Computed values

crystal, symmetry, system, functional, remark, result
In₂Al₂N₃As, "Cmm2, No. 35", -, DFT-r2SCAN, without LO-TO splitting, top optical phonon 619 cm-1
B₂NP, "Pmn2₁, No. 31", +1.8% shear strain between [100] and [010], DFT (LDA), -, calculated smallest direct gap 0.706 eV
CaNbOsGa, "F4̄3m, No. 216", -, LAK, -, energy of formation -0.15 eV/atom
Sc₂GeSb₂Te₇, "P3̄m1, No. 164", +2% biaxial strain in the (0001) plane, DFT (LDA), -, "energy relative to the unstrained cell 5.583 meV/atom; mean in-plane stress, positive in tension 1.550 GPa"
MgPb₃Ga₄O₁₀, "P1, No. 1", -, SevenNet-0 (machine-learned potential), without LO-TO splitting, top optical phonon 650 cm-1
Zr₃S₂Se₄, "P3̄m1, No. 164", "+2% biaxial strain in the (0001) plane, other dimensions held", r2SCAN+D3(BJ), without LO-TO splitting, top optical phonon 312 cm-1
Ta3Pt, Pm-3n, -, DFT-HSE06, -, shear modulus (Hill average) 116.4 GPa; Young's modulus (Hill average) 301.3 GPa; elastic constant C11 480.7 GPa; elastic constant C12 126.4 GPa; elastic constant C44 87.30 GPa; Poisson's ratio (Hill average) 0.295
LiSrZnF₆, "P312, No. 149", -, DFT-HSE06, -, density of states within about 0.2 eV of the Fermi level 0.916 states/eV per atom
Lu₂OSeF₂, "R3̄m, No. 166", +1% biaxial strain in the (11-20) plane, DFT-HSE06, -, calculated band gap 3.69 eV
CsBeAs, "P4/nmm, No. 129", -, DFT-r2SCAN, -, density 4.614 g/cm³; mean distance to the nearest neighbour 2.734 Å; lattice constant a 4.071 Å; lattice constant c 9.418 Å; shortest distance from Be to another atom 2.388 Å
Au₃Cu₂In, "P6̄m2, No. 187", on the lattice of Au3Ag2In, AM05, doubtful, density of states within about 0.2 eV of the Fermi level 0.305 states/eV per atom
RbZn₄P₂Bi, "R3̄m, No. 166", -, PET-MAD-S 1.6 (machine-learned potential), -, energy of formation -0.28 eV/atom